Computed values

Pb2CdHg3Se2Te4 [Cm, No. 8] was studied in PBE0 (remark: doubtful: it includes the strain energy of another functional's geometry), where its ΔH_mix relative to PbCd2SeTe2 (Cm) and PbHg2SeTe2 (Cm) equals 4.021 meV per atom.
Within r²SCAN, PbCdHgSeTe2 [Cm, No. 8] (remark: doubtful: the cell and its end members may not have kept one structure) is found to have a ΔH_mix relative to PbCd2SeTe2 (Cm) and PbHg2SeTe2 (Cm) of 1.675 meV per atom.